Crystal	Symmetry	Theory	Result
C14H10FNO2	P-1	r2SCAN + SOC	valence-band spin splitting 0.00 meV; valence-band spin-splitting coefficient α 0.00 eV Å; SOC-induced conduction-band spin splitting 0.00 meV; conduction band spin splitting parameter α_c 0.00 eV Å
AuCsI4O12	P-1	r2SCAN	average electron effective mass 7.90 m_e